First-principles data

With r2SCAN on HSE06 geometries, we obtain for a W–Sn defect pair (WHf–SnHf) in monoclinic hafnium(IV) oxide [P2₁/c] (charge -1, spin 1/2, about C1 symmetry, nucleus: O with 3 Hf at 2.09 to 2.20 Å and 1 Sn at 2.39 Å, 4.11 Å from the atom with the most spin) (remark: this charge is never the stable one; may be spin-contaminated; in a test radical the isotropic part was over 25% off the all-electron value) an a_iso(¹⁷O) of 52.1 MHz and a ¹⁷O anisotropic HFCC A_aniso (A∥ = A_iso + 2A_aniso) of 4.83 MHz.
With DD-PBE0 on HSE06 geometries, we obtain for a Pt atom occupying an Al lattice site (PtAl) in α-aluminum(III) oxide (charge -2, spin 1/2, about C1 symmetry, nucleus: O with 3 Al at 1.81 to 1.84 Å and 1 Pt at 2.01 Å, 2.01 Å from the atom with the most spin) (remark: this charge is never the stable one) an a_iso(¹⁷O) of -7.58 MHz, a ¹⁷O anisotropic HFCC A_aniso (A∥ = A_iso + 2A_aniso) of -7.17 MHz, an electric quadrupole interaction constant eQV_zz/h of O-17 of 1.75 MHz and a ∫(ρ↑ − ρ↓) dV over the atom's Voronoi cell of 0.045 electrons.